Ho2Ir3Ga9 (Cmcm) by DFT-r2SCAN (remark: 4f moments left out) -> magnetic moment 0.00 μB per atom